r2SCANh run on MgVO2 in C2/m, No. 12 finished: ΔE_f = -2.72 eV/atom